DFT results

Sr₂CaSbBrCl₂ (P4/mmm) by DFT (r2SCAN) (remark: doubtful: the cell and its end members may not have kept one structure) => E_mix (ref. Sr₂CaSbBr₃ and Sr₂CaSbCl₃, both P4/mmm) 0.847 meV/atom